Calculated properties

oxygen vacancy point defect in non-crystalline In2O3, Fermi level at the conduction band minimum, against ½O2
functional: DD-PBE0
remark: a learned potential made the glass; not checked against measurements
standard deviation over samples of the formation energy at the most stable site, charge +2: 0.20 eV